| compound | system | functional | remark | result |
|---|---|---|---|---|
| aqueous reaction in which the HO2⁻ anion oxidizes the gallium–arsenic bond of the GaAs model cluster Ga(OH)2(H2O)-AsH2 | with 3 extra water molecules treated explicitly, 1 mol L⁻¹ etchant, oxidation via a multistep mechanism | PBE0-D3(BJ)/SMD//B3LYP-D4 | this method missed its lab check; the metal has fewer neighbors than in many solids, so may react far more easily than its film; the metal may hold too few waters; ωB97M-V's barriers on metals are below measured ones | maximum Gibbs energy rise from the reactants or any on- or off-path minimum to a later transition state at 25 °C 84.9 kJ/mol; decadic logarithm of the Eyring–Polanyi rate per bond in s⁻¹ at 25 °C with etchant at 1 mol dm⁻³ -2.1 |
| the aqueous cleavage of the Si-O bond of Si(OSiH3)(OH)2-OH (a cluster model of SiO2) by water (helped by H3PO4) | 3 further explicit waters, etchant at 1 mol/L, an alternative to the lowest path found, associative path | ωB97M-V/C-PCM//B3LYP-D4 | this method missed its lab check; the vibrations don't confirm a saddle | ΔG‡(25 °C, largest rise from reactants or any earlier minimum) 88.8 kJ/mol |
| the aqueous oxidation of the Si-Si bond of Si(OH)-Si at a corner of a ten-atom cage cut from silicon and capped with H, as on a (111) face (a cluster model of silicon) by peracetic acid with HF | 3 further explicit waters, etchant at 1 mol/L, its parts already together, multistep oxidation | ωB97M-V/SMD//B3LYP-D4 | this method missed its lab check | ΔG‡(25 °C, largest rise from reactants or any earlier minimum) 88.1 kJ/mol; log10 of the pseudo-first-order Eyring rate constant per bond in s⁻¹ at 25 °C and 1 mol/L preassociated etchant -2.6 |
| aqueous Si(OSiH3)2(NH2)-OSiH3 + H3PO4 reaction (Si–O cleavage, silicon oxynitride cluster model) | 3 extra explicit H2O, [etchant] = 1 M, associative alternative to the lowest pathway found | ωB97M-V/C-PCM//B3LYP-D4 | this method missed its lab check; rough, as a constrained structure stands in for a saddle | ΔG‡(25 °C, largest rise from reactants or any earlier minimum) 56.4 kJ/mol |
| H3PO4-mediated Si–N bond scission in the SiCN model cluster SiF3-NHSi(CH3)3 in water | 3 extra explicit H2O, [etchant] = 1 M, associative alternative to the lowest pathway found | PBE0-D3(BJ)/SMD//B3LYP-D4 | this method missed its lab check; rough, as a constrained structure stands in for a saddle; ωB97M-V's Si-N barriers are far below those from measured etch rates | ΔG‡(25 °C, largest rise from reactants or any earlier minimum) 63.4 kJ/mol |
| aqueous-phase scission of the silicon–oxygen bond in Si(OSiH3)F2-OSiH3 (a molecular model for SiO2) by the F⁻ ion | explicit solvation by 6 further H2O, 1 mol dm⁻³ etchant, by an associative mechanism | ωB97M-V/C-PCM//B3LYP-D4 | this method missed its lab check | ΔG‡(25 °C, largest rise from reactants or any earlier minimum) 46.7 kJ/mol; decadic logarithm of the Eyring–Polanyi rate per bond in s⁻¹ at 25 °C with etchant at 1 mol dm⁻³ 4.6 |
| HBr-mediated In–N bond scission in the InN model cluster In(OH)2(H2O)-NH2 in water | pathway with the new ligand coordinating to the metal first, 3 additional explicit waters, preformed etchant complex at 1 mol/L | LC-ωPBE-D3(BJ)/SMD//B3LYP-D4 | this method missed its lab check; the metal has fewer neighbors than in many solids, so may react far more easily than its film; the metal may hold too few waters; ωB97M-V's barriers on metals are below measured ones | ΔG‡(25 °C, largest rise from reactants or any earlier minimum) 48.3 kJ/mol; log10 of the pseudo-first-order Eyring rate constant per bond in s⁻¹ at 25 °C and 1 mol/L preassociated etchant 4.3 |
| Ge(SiH3)(OH)F-SiH3 + H2O2 reaction in water (Ge–Si bond oxidation, cluster model of SiGe) | with 3 extra water molecules treated explicitly, 1 mol L⁻¹ etchant, oxidation via a multistep mechanism | ωB97M-V/C-PCM//B3LYP-D4 | this method missed its lab check; rough, as its top isn't a saddle; ωB97M-V's barriers for Ge and SiGe are far above those from measured etch rates | ΔG‡(25 °C, largest rise from reactants or any earlier minimum) 81.5 kJ/mol; decadic logarithm of the Eyring–Polanyi rate per bond in s⁻¹ at 25 °C with etchant at 1 mol dm⁻³ -1.5 |
| scission of the Si-N bond of SiF3-NHSiH3 (a Si3N4 model cluster) by OH⁻ in aqueous solution | 1 additional explicit water molecule(s), etchant 1 mol/L, associative pathway | PBE0-D3(BJ)/SMD//B3LYP-D4 | this method missed its lab check; with so few waters the barrier may be far off; ωB97M-V's Si-N barriers are far below those from measured etch rates | ΔG‡(25 °C, largest rise from reactants or any earlier minimum) 63.4 kJ/mol; decadic logarithm of the Eyring–Polanyi rate per bond in s⁻¹ at 25 °C with etchant at 1 mol dm⁻³ 1.7 |
| acidic In–N hydrolysis (cluster: In(OH)2(H2O)-NHIn(OH)2(H2O), model for: InN, etchant: aq. H3O⁺) | 3 additional explicit water molecules, 1 M etchant, hydrolysis | LC-ωPBE-D3(BJ)/SMD//B3LYP-D4 | this method missed its lab check; the metal has fewer neighbors than in many solids, so may react far more easily than its film; the metal may hold too few waters; ωB97M-V's barriers on metals are below measured ones; forms with a further bridge, which can be much lower, were left out | ΔG‡(25 °C, largest rise from reactants or any earlier minimum) 83.7 kJ/mol; decadic logarithm of the Eyring–Polanyi rate per bond in s⁻¹ at 25 °C with etchant at 1 mol dm⁻³ -1.9 |
| In(OH)2(H2O)-PH2 + Br2 reaction in water (In–P bond oxidation, cluster model of InP) | extra explicit H2O: 3, etchant: 1 mol/L, path: alternative to lowest found, mechanism: multistep oxidation | PBE0-D3(BJ)/SMD//B3LYP-D4 | this method missed its lab check; rough, as a constrained structure stands in for a saddle; the metal has fewer neighbors than in many solids, so may react far more easily than its film; the metal may hold too few waters; ωB97M-V's barriers on metals are below measured ones | ΔG‡(25 °C, largest rise from reactants or any earlier minimum) 13.9 kJ/mol |
| the aqueous cleavage of the Si-O bond of Si(OH)3-OH by OH⁻ with N(CH3)4⁺ | 3 further explicit waters, etchant at 1 mol/L, its parts already together, associative path | LC-ωPBE-D3(BJ)/SMD//B3LYP-D4 | this method missed its lab check | ΔG‡(25 °C, largest rise from reactants or any earlier minimum) 53.1 kJ/mol; log10 of the pseudo-first-order Eyring rate constant per bond in s⁻¹ at 25 °C and 1 mol/L preassociated etchant 3.5 |